PBEsol + Landauer transport predicts that the Σ83 (735)[11-2] symmetric tilt grain boundary in rock-salt ZrN (remark: the same calculation in r2SCAN missed its lab check on pure metals' clean boundaries) has a specific resistance of 1.25 fΩ m², a 1 − T̄ (T̄ = mean electron transmission probability) of 59.0 % and a ballistic Landauer conductance per unit area of 0.4720 ×10¹⁵ S/m².

r2SCAN + Landauer transport gives the TaN (44-81) twin boundary (WC type) (remark: this method missed its lab check on pure metals' clean boundaries; a lower structure may exist; sensitive to the cell, as the crystal has few channels) a specific resistance of 111 fΩ m², a 1 − T̄ (T̄ = mean electron transmission probability) of 79.3 % and a ballistic Landauer conductance per unit area of 0.007157 ×10¹⁵ S/m².